Within rMS-RPBEl, Ag2Pt5Cu [I4/mmm] (remark: doubtful: the k-mesh, or the interpolation on it, may be too coarse) is found to have a DOS within ~0.2 eV of EF of 0.746 states/eV per atom.
Within hybrid DFT (HSE06), monoclinic V4Ni intermetallic [No. 12] is found to have a calculated band gap Eg of 0.00 eV.
Within vdW-DF, monoclinic Lu2Si2O7 [No. 12] is found to have an E_f of -3.30 eV/atom.
TaAs [I41md] (at 4 GPa) was studied in DFT (PBEsol), where its arithmetic mean of the Voigt and Reuss shear moduli equals 104.3 GPa, its Hill Young's modulus EH equals 268.2 GPa, its elastic stiffness c11 equals 330.0 GPa, its elastic stiffness c12 equals 186.3 GPa, its elastic stiffness c13 equals 147.1 GPa and its elastic stiffness c33 equals 275.3 GPa.